{"formula": "InGa5Al2N4P4", "sg": "P1", "xc": "DFT-LDA", "remark": "doubtful: it includes the strain energy of another functional's geometry", "energy of mixing from In3AlN2P2 and Ga3AlN2P2 in the Cm structure [meV/atom]": 43.69}